| Compound | Space group | Case | Method | Remark | Result |
|---|---|---|---|---|---|
| Cu2 La2 Pb1 Sn1 | P-6m2, No. 187 | +1.6% biaxial strain parallel to (0001) | r2SCAN+D3(BJ) | - | DOS within ~0.2 eV of EF 0.222 states/eV per atom; E_strained − E_unstrained 5.861 meV/atom; mean in-plane normal stress in the tension-positive convention 2.356 GPa |
| Ag5 Lu4 Zr1 | P4/mmm, No. 123 | using the Sc4ZrAg5 cell parameters | HSE12s | - | DOS within ~0.2 eV of EF 0.609 states/eV per atom |
| Mn3 Ru1 V4 | Pmmm, No. 47 | - | MS-PBEl | - | DOS within ~0.2 eV of EF 0.551 states/eV per atom |
| CoNi3Si4 | R3 | +2% biaxial strain in the (11-20) plane | GGA-PBEsol | - | DOS within ~0.2 eV of EF 0.305 states/eV per atom; E_strained − E_unstrained 8.613 meV/atom; mean in-plane normal stress in the tension-positive convention 6.098 GPa |
| Zr2IrRu3 | R-3m | - | GGA-PBEsol | doubtful: the average over energy may be far from the value at the Fermi level itself, and can even change the other way | DOS within ~0.2 eV of EF 1.113 states/eV per atom |
| C1 Lu6 N2 | C2/m, No. 12 | - | optB88-vdW | - | DOS within ~0.2 eV of EF 0.539 states/eV per atom |
| Mo3 Nb3 Ni2 | P4mm, No. 99 | - | HSE06 | - | DOS within ~0.2 eV of EF 0.662 states/eV per atom; G_VRH 71.93 GPa; Young's modulus (Voigt–Reuss–Hill average) 194.3 GPa; C11 315.9 GPa; C12 152.2 GPa; C13 179.5 GPa |
| tantalum carbide | P63mc, No. 186 | using the TaN cell parameters | LDA | - | DOS within ~0.2 eV of EF 0.750 states/eV per atom |
| Pd5 Rh1 | Cmmm, No. 65 | - | BLYP | - | DOS within ~0.2 eV of EF 2.061 states/eV per atom |
| N2 Nb1 Zr1 | P-6m2, No. 187 | - | PBEsol+SOC | - | DOS within ~0.2 eV of EF 0.380 states/eV per atom |
| PtCu | Pm-3m | - | r²SCAN | - | DOS within ~0.2 eV of EF 1.211 states/eV per atom; average Fermi velocity 3.060 10⁵ m/s |
| Al2 Hg2 Y1 | I4/mmm, No. 139 | using the YAu2Al2 cell parameters | LDA | - | DOS within ~0.2 eV of EF 0.251 states/eV per atom |
| Co1 Ir3 | I4/mmm, No. 139 | - | OFR2 | - | DOS within ~0.2 eV of EF 1.118 states/eV per atom; average Fermi velocity 4.349 10⁵ m/s; spin polarization around the Fermi energy 1.95 %; largest atomic spin magnetic moment 1.382 Bohr magnetons |
| Ag1 Sn1 Sr1 | P-62m, No. 189 | - | vdW-DF2 | - | DOS within ~0.2 eV of EF 0.485 states/eV per atom |
| Nb1 V1 | Pmm2, No. 25 | - | r²SCAN | - | DOS within ~0.2 eV of EF 1.529 states/eV per atom |
| B1 V2 | I4/mcm, No. 140 | at p = 5 GPa | OFR2 | - | DOS within ~0.2 eV of EF 0.579 states/eV per atom |